DFT results

Q: What does DFT (r2SCAN) give for a neutral palladium-on-tantalum antisite defect in cubic Pd1 Ta3 (Pm-3n) (32-site supercell)?
A: The DOS near EF (about ±0.4 eV) is 0.853 states/eV per atom.